Compound & Symmetry & System & Method & Result \\
\hline
beta-ZnPd & P4/mmm & - & rVV10 & density of states N(E) averaged over approximately E$_F$ ± 0.2 eV 0.232 states/eV per atom; Fermi-surface average of v$_F$ 10.24 10⁵ m/s; Drude ħω_p (rms average over x, y and z) 6.946 eV; ω$_p$ (basal plane) 5.957 eV; unscreened plasma frequency along c 8.588 eV; mean ρ$_0$ × λ over crystal directions 11.60 10⁻¹⁶ Ω m² \\
hexagonal Ga$_2$Y & P6/mmm & biaxially strained by -0.75% in the (11-20) plane & LDA & Fermi-surface average of v$_F$ 6.395 10⁵ m/s \\